When interstitial S in MgZn2S3 (Imm2) is calculated with r2SCAN with HSE06 band edges (remark: further charges may be stable), the (2+/0) defect level above the top of the valence band is 0.35 eV, the (2+/0) defect level below the bottom of the conduction band is 3.34 eV, the (0/2−) defect level above the top of the valence band is 3.39 eV and the (0/2−) defect level below the bottom of the conduction band is 0.30 eV.